{"formula": "FeI2", "case": "isolated sheet", "xc": "DFT (PBE)", "average distance from each atom to its closest neighbor [Å]": 2.833, "height difference Δz between the highest and lowest atoms [Å]": 3.228, "unit cell dimension a [Å]": 4.031, "⟨d⟩ from the I site to its 3 NNs [Å]": 2.833}
{"formula": "hexagonal MoB2", "sg": "P63/mmc, #194", "xc": "DFT (PBE)", "DOS within ~0.4 eV of E_F [states/eV per atom]": 0.276}